Q: What does r2SCAN meta-GGA give for the oxygen–zirconium complex (Oᵢ–Zr_La) in hexagonal lanthana (charge q = +1, host site O (CN 6, d(O–La) = 2.73 Å))?
A: The q_Bader(O) for one atom 1.1 Å from the defect center is -0.76 e, the q_Bader(O) for one atom 2.0 Å from the defect center is -1.32 e, the q_Bader(O) for one atom 2.2 Å from the defect center is -1.37 e, the q_Bader(O) for one atom 2.3 Å from the defect center is -1.42 e, the q_Bader(O) for one atom 2.4 Å from the defect center is -0.76 e and the q_Bader(O) for one atom 2.9 Å from the defect center is -1.35 e.

Q: What does r2SCAN meta-GGA give for the strontium–barium complex (Sr_Hf–Ba_Hf) in monoclinic hafnia (-2 charge state, on the oxygen site with 3 hafnium neighbors between 2.04 and 2.14 Å)?
A: The q_Bader(O) for one atom 4.3 Å from the defect center is -1.32 e.

Q: What does r2SCAN meta-GGA give for the yttrium–germanium complex (Y_Al–Ge_Al) in α-aluminum oxide (net charge -1 e)?
A: The avg. Bader charge (3 O sites, 2.9 Å from defect center) is -1.62 e, the q_Bader(O) for one atom 3.3 Å from the defect center is -1.61 e, the q_Bader(O) for one atom 3.5 Å from the defect center is -1.64 e, the q_Bader(O) for one atom 3.7 Å from the defect center is -1.62 e, the q_Bader(O) for one atom 3.9 Å from the defect center is -1.67 e and the q_Bader(O) for one atom 4.0 Å from the defect center is -1.64 e.

Q: What does r2SCAN meta-GGA give for Sr on Zr's site next to a vacancy of O in monoclinic ZrO2 (space group P21/c) (charge 0, on the O site with 3 Zr at 2.05 to 2.16 Å)?
A: The q_Bader(O) for one atom 2.4 Å from the defect center is -1.29 e, the q_Bader(O) for one atom 2.5 Å from the defect center is -1.29 e, the avg. Bader charge (2 O sites, 2.6 Å from defect center) is -1.35 e, the q_Bader(O) for one atom 2.7 Å from the defect center is -1.34 e, the q_Bader(Zr) for one atom 2.8 Å from the defect center is 2.59 e and the partial charge q from Bader analysis of one O atom 3.0 Å away from the defect center, the lower in signed value of 2 types there is -1.39 e.

Task: estimate the r2SCAN meta-GGA result for the potassium–zirconium complex (Kᵢ–Zr_Si) in α-quartz silica (space group P3₂21) (charge +1, atom: O with 1 Si at 1.61 Å, 1 Zr at 1.96 Å and 1 K at 2.96 Å, 2.0 Å from the defect).
Answer: net Bader charge on O in the ground state -1.45 e and shift in the QTAIM atomic charge of O from its value in the defect-free crystal 0.17 e